DFT results

compound  system  method  eQV_zz/h (⁶⁷Zn) [MHz]  net unpaired spin inside the atomic Voronoi polyhedron [electrons]
OZn  complex of a Si atom occupying a Zn lattice site and a Cu atom occupying a Zn lattice site, charge +2, spin 1/2, about C1 symmetry, nucleus: Zn with 4 O at 1.96 to 2.00 Å, 3.18 Å from the atom with the most spin  DD-PBE0 on HSE06 geometries  4.83  0.005